Calculated properties

With r²SCAN, we obtain for As at the Se position (next to 1 Hf and 2 Ti) in a sheet of Hf2Ti2VSe10 (10% As-doped) (remark: doubtful) a work function of 5.51 eV.

Calculations on Sn2BiSbSeS4 in Cm with PET-OMAD-S+D3(BJ) (machine-learned potential) yield a shear modulus (Hill average) of 19.89 GPa, a Young's modulus (Hill average) of 52.50 GPa, a highest zone-centre vibration of the computed cell of 237.7 cm⁻¹, an energy of mixing from Sn2BiSbSe5 and Sn2BiSbS5 in the Cm structure of 0.038 meV/atom, a Poisson's ratio (Hill average) of 0.320 and a longitudinal speed of sound in a polycrystal of 3.579 km/s.